First-principles data

* beta-gallium(III) oxide [C2/m], vanadium replacing gallium, defect with net charge +2 on a six-coordinate (octahedral) Ga site: DFT-HSE06 V–O distance to the 2 nearest O neighbors 1.73 Å, harmonic vanadium–oxygen stretch constant for the 2 closest oxygen atoms 19.6 eV/Å², distance between V and its 3rd closest O neighbor 1.87 Å, V–O bond-stretching force constant k (3rd closest O atom) 6.3 eV/Å², separation between vanadium and its 4th closest neighboring oxygen atom 1.91 Å, spring constant along the line from vanadium to the 4th closest oxygen atom 4.6 eV/Å²